## Ga2SeS [P-3m1]
r2SCAN+D4 results
calculated E_g^dir: 1.82 eV

## Li4Ni3O16Sb2Sn3 [Cm, #8]
HSE06, on the structure from r2SCAN+U results
ε_inf: 3.71

## Mg2ZnTe3 (magnesium zinc telluride) [Cc, #9], temperature: 300, mass of: Te, mass: 32.1
Boltzmann equation in r2SCAN+rVV10, with Te's mass set to 32.1 results
directionally averaged κ_L at 300 K from the r2SCAN phonon BTE with one element's mass altered: 7.42 W/(m K)
phonon thermal conductivity κ_ph in the highest-κ direction at 300 K, from the Boltzmann equation with r2SCAN and a modified mass for one element: 8.13 W/(m K)
lattice thermal conductivity along the least conductive direction at 300 K (BTE, r2SCAN, one element's atomic mass modified): 6.70 W/(m K)
lattice thermal conductivity anisotropy κ_max/κ_min at 300 K with one element's mass changed (BTE, r2SCAN): 1.21
κ_lat (avg., isotopically pure, 300 K, r2SCAN-BTE, mass of one element modified): 7.60 W/(m K)
mean relative phonon linewidth at 300 K (BTE, r2SCAN, one element's mass changed): 1.51 %

## Ba4Nb25O40 [P2/m], (100) surface
DFT-r2SCAN results
E_vac − E_F: 2.98 eV